Hf3InRh4 (R-3m, no. 166) by HSE06 => average DOS within approximately ±0.4 eV of the Fermi level 0.507 states/eV per atom
Al9CaSr4 (R-3m, no. 166) by HSE06 => average DOS within approximately ±0.4 eV of the Fermi level 0.364 states/eV per atom
NbSn2S6 (R-3), neutral Li interstitial, 36-atom cell by HSE06+D3(BJ) => average DOS within approximately ±0.4 eV of the Fermi level 0.203 states/eV per atom
N8NbTi7 (R-3m, no. 166), Bi-for-Ti substitution (site 1 of 4), 14.3% Bi doping by LDA => average DOS within approximately ±0.4 eV of the Fermi level 0.372 states/eV per atom
Al4RhRu3 (P4/mmm, no. 123), Cd-for-Al substitution (next to 4 Rh and 4 Ru), site fraction 1/16 by AM05 => average DOS within approximately ±0.4 eV of the Fermi level 0.631 states/eV per atom
Al3Ge2PtY3 (P-62m, no. 189) by PBEsol => average DOS within approximately ±0.4 eV of the Fermi level 0.396 states/eV per atom
AlPt4Si3Sr2 (P-4m2, no. 115), neutral Pt vacancy (site 1 of 3), 30 atoms/cell by PBEsol => average DOS within approximately ±0.4 eV of the Fermi level 0.499 states/eV per atom
As3La8PtTe4 (R-3m, no. 166), neutral As vacancy, 32 atoms/cell by PBEsol => average DOS within approximately ±0.4 eV of the Fermi level 0.691 states/eV per atom
As7Gd2Ni12 (P-6, no. 174), Sc-for-Gd substitution (18-fold site), site fraction 1/4 by PBEsol => average DOS within approximately ±0.4 eV of the Fermi level 0.611 states/eV per atom, spin polarization P close to the Fermi level -5.87 %, total spin moment per cell 21.17 μ_B, largest on-site spin moment 6.968 μ_B
MoNTi (P4/nmm, no. 129), neutral Ti vacancy, 24 atoms/cell by SCAN+rVV10 => average DOS within approximately ±0.4 eV of the Fermi level 0.486 states/eV per atom
CoPt2 (P-62m, no. 189), Au-for-Pt substitution (12-fold site), site fraction 1/18 by r2SCAN => average DOS within approximately ±0.4 eV of the Fermi level 0.794 states/eV per atom, spin polarization P close to the Fermi level -60.70 %, total spin moment per cell 25.78 μ_B, largest on-site spin moment 2.312 μ_B
Hf3S4Te2 (C2/m) by r2SCAN+D3(BJ) (remark: doubtful: the average over energy may be far from the value at the Fermi level itself, and can even change the other way) => average DOS within approximately ±0.4 eV of the Fermi level 0.134 states/eV per atom
CaPtSb (Pnma, no. 62), Si-for-Sb substitution, site fraction 1/8 by v2-sregTM => average DOS within approximately ±0.4 eV of the Fermi level 0.389 states/eV per atom
ScRhGe (Pnma), Ti substituting for Sc, 1 in 8 by PBEsol => average DOS within approximately ±0.4 eV of the Fermi level 0.537 states/eV per atom
MgRh3Ti2 (P4/mmm, no. 123), neutral Ti antisite on the Rh site (next to 4 Mg, 6 Rh and 4 Ti), 24 atoms/cell by optB86b-vdW => average DOS within approximately ±0.4 eV of the Fermi level 0.840 states/eV per atom
ZrPd2Sb (P63/mmc) by r2SCAN-L => average DOS within approximately ±0.4 eV of the Fermi level 0.545 states/eV per atom
C3HfNbTa (P4mm, no. 99), Ti-for-Ta substitution (site 2 of 2), site fraction 1/8 by r2SCAN => average DOS within approximately ±0.4 eV of the Fermi level 0.284 states/eV per atom
Ag3Mg3Pd2 (P-62m, no. 189), Cd-for-Mg substitution, site fraction 1/9 by PBEsol => average DOS within approximately ±0.4 eV of the Fermi level 0.320 states/eV per atom
Cu6O8Zn (I4/mmm, no. 139), Se-for-O substitution, site fraction 1/16 by SCAN+rVV10 => average DOS within approximately ±0.4 eV of the Fermi level 0.425 states/eV per atom
As3GePd4Sr2 (P-4m2, no. 115) by AM05 => average DOS within approximately ±0.4 eV of the Fermi level 0.517 states/eV per atom
CTaZr (P2/m, no. 10) by r2SCAN => average DOS within approximately ±0.4 eV of the Fermi level 0.580 states/eV per atom, ΔH_mix relative to Zr2C (P-3m1) and Ta2C (P-3m1) 42.39 meV per atom
MgPdSi2Sr (I-4m2, no. 119) by TM => average DOS within approximately ±0.4 eV of the Fermi level 0.352 states/eV per atom
Ga5GeHf6Ta4 (Amm2, no. 38), dopants on mutually distant sites by r2SCAN => average DOS within approximately ±0.4 eV of the Fermi level 0.399 states/eV per atom, defect pairing energy (negative when pairing is favourable) 0.005 eV
TiFe4Au (F-43m) by LAK (remark: doubtful) => average DOS within approximately ±0.4 eV of the Fermi level 0.631 states/eV per atom, spin polarization P close to the Fermi level -43.04 %, largest on-site spin moment 2.729 μ_B
AgBiNi5Pd (Amm2, no. 38) by PBEsol => average DOS within approximately ±0.4 eV of the Fermi level 1.298 states/eV per atom, spin polarization P close to the Fermi level -22.72 %, modulus of rigidity (Hill average) 52.71 GPa, Young's modulus (Voigt–Reuss–Hill average) 143.5 GPa, largest on-site spin moment 0.256 μ_B, ΔH_mix relative to Pd6AgBi (P4/mmm) and Ni6AgBi (P4/mmm) 19.28 meV per atom
Mo3Zn (Pm-3n, no. 223), neutral H interstitial, 32 atoms/cell by r2SCAN => average DOS within approximately ±0.4 eV of the Fermi level 0.603 states/eV per atom
AuMg2Sn (P4/mmm, no. 123), Ag-for-Au substitution, site fraction 1/8 by LDA => average DOS within approximately ±0.4 eV of the Fermi level 0.337 states/eV per atom
BCaRu2Si2 (P4/mmm, no. 123) by PBEsol => average DOS within approximately ±0.4 eV of the Fermi level 0.331 states/eV per atom
Ni6PdPt (P4/mmm, no. 123), Co-for-Pd substitution, site fraction 1/4 by PBEsol => average DOS within approximately ±0.4 eV of the Fermi level 1.466 states/eV per atom, spin polarization P close to the Fermi level -56.46 %, total spin moment per cell 20.09 μ_B, largest on-site spin moment 1.879 μ_B
CIn2La6O (Fm-3m, no. 225), Zn-for-In substitution, site fraction 1/8 by r2SCAN => average DOS within approximately ±0.4 eV of the Fermi level 0.561 states/eV per atom
Ga2HfN2V3 (P3m1, no. 156), P-for-N substitution (next to 3 Hf and 3 V), site fraction 1/8 by MS0 => average DOS within approximately ±0.4 eV of the Fermi level 0.565 states/eV per atom
Ga6MgZn (P4/mmm, no. 123) by HSE06 => average DOS within approximately ±0.4 eV of the Fermi level 0.331 states/eV per atom